Within r2SCAN, Sr2Ca3Pb3 (space group P63/mcm) is found to have a formation energy from the elements of -0.6 eV/atom.

Within r2SCAN, a neutral Co vacancy in Co2AlSi2 (space group P-3m1) is found to have a change in total supercell magnetisation on introducing a vacancy of 0.00 μB.

Pr2Si2O7 (space group P21/c) was studied in HSE06 (on a learned potential's structures, which DFT didn't relax again where its forces were small, with any size correction from that potential's own relaxations, and in HSE06's lattice), where its HSE06 migration barrier of interstitial Cu along the lowest-energy path equals 0.186 eV.

Within r2SCAN, the Ca4Hf4O11(10-1) surface (space group Pm, no. 6) (remark: may be polar) is found to have a surface energy per unit area of 1.4 J m⁻².

the YZn3P3(10-11) surface (space group P63/mmc, no. 194) was studied in r2SCAN (remark: may be polar), where its surface energy per unit area equals 0.9 J m⁻².

Within r2SCAN, the Cs24SrPr7O24(11-2) surface (space group Cm, no. 8) (remark: perhaps lowered by a distortion) is found to have a surface energy per unit area of 0.2 J m⁻².

A dilute Os solute in FeCo8 (space group I4/mmm) was studied in r2SCAN, where its solution enthalpy ΔH_sol of osmium equals 0.49 eV, its heat of solution of osmium at its solubility limit equals 0.49 eV and its misfit volume of Os equals 4.1 Å3.

Within r2SCANh, La2HfSe5 (space group Pnma, no. 62) is found to have a calculated smallest direct band-gap energy Eg,dir of 1.58 eV, a volumetric mass density of 7.08 g/cc and an energy relative to competing phases of -4 meV/atom.

Within r2SCAN, ThPtSi (space group I41md, no. 109) is found to have a volumetric mass density of 11.80 g/cc, an energy relative to competing phases of -59 meV/atom, an atomisation energy per atom of 6.69 eV/atom and a total DOS at the Fermi energy of 0.71 per eV per atom.

Gd3InTa12O36 (space group Cm, no. 8) was studied in r2SCAN, where its volumetric mass density equals 8.56 g/cc, its energy relative to competing phases equals 18 meV/atom and its atomisation energy per atom equals 7.25 eV/atom.

Within r2SCAN, LiZn2Ga (space group Pmmn) is found to have a shear modulus of 36 GPa and a Young modulus of 89 GPa.

the Ni2Te3O8(110) surface (space group C2/c, no. 15) was studied in the study of adsorption in HSE06+D4 (starting from r2SCAN's structures), where its ΔE_ads(CO) at the HSE06-D4 level equals -0.48 eV.